Computed values

formula & symmetry & system & measured & functional & remark & result \\
\hline
Cu$_2$WS$_4$ & - & As substituting for S (As$_{\mathrm{S}}$) in a sheet, 25% As doping & - & HSE03 & - & calculated maximum bandgap in the neighbourhood of the Fermi energy 1.002 eV; calculated HOMO-LUMO gap 0.000 eV; net μ$_{spin}$ per cell 1 Bohr magnetons; highest spin magnetic moment among all atomic sites 0.248 Bohr magnetons \\
LiAg$_2$Br$_3$ & P2/m, #10 & Ni substituting for Ag (Ni$_{\mathrm{Ag}}$) (site 2 of 3), 1 out of 8 & - & WC & doubtful: the moment doesn't fit the electron count, so bands are partly filled on this k-mesh & net μ$_{spin}$ per cell 1.111 Bohr magnetons; highest spin magnetic moment among all atomic sites 0.887 Bohr magnetons \\
HfZr$_2$GeO$_8$ & Pmmm, #47 & - & - & PBEsol & - & electron band mass 0.37 m_e \\
In3TeSeS & P3m1 & - & - & PET-OMat-S (machine-learned potential) & - & G$_{VRH}$ 14.87 GPa; modulus of elasticity (Hill average) 39.78 GPa; C$_{11}$ 65.78 GPa; C$_{12}$ 32.75 GPa; C$_{13}$ 32.84 GPa; C$_{33}$ 45.64 GPa \\
zinc-blende SiC & - & Sb substituting for Si (Sb$_{\mathrm{Si}}$), 1 out of 27 & - & PBEsol & - & lattice constant a 4.388 Å; average bond length at the dopant site (4 nearest neighbors) 2.058 Å; volumetric strain based on volume per atom 1.447 % \\
In$_3$GaTe$_2$Se$_2$ & P3m1, #156 & Bi substituting for Te (Bi$_{\mathrm{Te}}$) (site 1 of 2), 1 out of 8 & - & r²SCAN+D3(BJ) & doubtful: the moment doesn't fit the electron count, so bands are partly filled on this k-mesh & net μ$_{spin}$ per cell 0.556 Bohr magnetons; highest spin magnetic moment among all atomic sites 0.170 Bohr magnetons \\
3R-MoSe$_2$ & R3m, #160 & nanosheet, 2 ML & - & r²SCAN+rVV10 & - & electron affinity 4.0 eV \\
In$_4$Ga$_6$ScAlN$_{12}$ & Cm, #8 & - & - & PBE & - & ρ$_{calc}$ 5.807 g/cm^3; ⟨d$_{NN}$⟩ 1.996 Å; lattice constant a 11.58 Å; unit-cell parameter b 6.705 Å; cell length c 10.06 Å; conventional unit cell angle β 125.1 degrees \\
(0001) KMo$_3$S$_3$ surface & P6$_3$/m, #176 & 4.4 Å thin film & - & LDA & doubtful: the gap is so narrow that the bands may be crossed or inverted & calculated band gap 0.1 eV \\
(11-20) Nb$_4$CNS$_2$ surface & P-3m1, #164 & 8.3 Å thin film & - & AM05 & - & calculated band gap 0.0 eV \\
rhombohedral Sb & - & substitutional Ge dopant (Ge$_{\mathrm{Sb}}$), 1 out of 32 & - & PBEsol & - & energy of substitution 0.2 eV \\
Fe & I4/mmm, #139 & - & Fe (γ (fcc)): ordered moment = 0.7 μB (for Fe, precipitates in fcc copper, 1.5-4.6 K, neutron diffraction) & PBE & - & average DOS within approximately ±0.4 eV of the Fermi level 1.276 states/eV per atom; highest spin magnetic moment among all atomic sites 1.585 Bohr magnetons \\